Computed values

A Ga atom (bonded to 4 O; 2.65 Å from the defect) at interstitial H (charge +1; as a hydroxyl; nearest metals Zn at 2.3 Å, Ga at 2.5 Å, Zn at 2.6 Å, Ga at 2.7 Å and Zn at 3.4 Å) in non-crystalline InGaZnO4 was studied in r2SCAN (remark: such values missed their lab check; a learned potential made the glass), where its ⁷¹Ga quadrupolar coupling constant C_Q equals 20.1 MHz and its quadrupolar asymmetry equals 0.11. Within r2SCAN, a Ga atom (bonded to 4 O; 3.29 Å from the defect) at interstitial H (charge -1; as H on metal; nearest metals Zn at 1.9 Å, In at 2.0 Å, In at 2.2 Å, Zn at 3.2 Å and Ga at 3.3 Å) in a-InGaZnO (In:Ga:Zn = 5:1:6) (remark: such values missed their lab check; a learned potential made the glass; usually not the lowest form at this charge) is found to have a ⁷¹Ga quadrupolar coupling constant C_Q of 17.9 MHz and a quadrupolar asymmetry of 0.48. A Ga atom (bonded to 5 O at 1.84 to 2.13 Å) in amorphous In-Ga oxide (In:Ga = 3:1) (defect-free, quenched sample 2) was studied in LAK on r²SCAN geometries (remark: such values missed their lab check; a learned potential made the glass), where its ⁷¹Ga quadrupolar coupling constant C_Q equals -14.6 MHz. A Ga atom (bonded to 4 O; 3.03 Å from the defect) at an O vacancy holding one H (charge +1; as H on metal; the missing O was bonded to 1 In, 1 Ga and 2 Zn; nearest metals Zn at 1.9 Å, Zn at 2.0 Å, Ga at 2.9 Å, Ga at 3.0 Å and In at 3.7 Å) in a-InGaZnO (In:Ga:Zn = 4:2:3) was studied in LAK on r²SCAN geometries (remark: such values missed their lab check; a learned potential made the glass; includes a lasting rearrangement of the glass), where its ⁷¹Ga quadrupolar coupling constant C_Q equals 16.5 MHz.